Computed values

rev-vdW-DF2 run on hexagonal ZrAgAl(112̄0) slab (#194), 4.5 Å film finished: work function = 4.51 eV
TASK run on CsBH4, (001) film, about 14 Å thick (on the ordered crystal's own axes), with Br for the outermost H finished: work function = 1.69 eV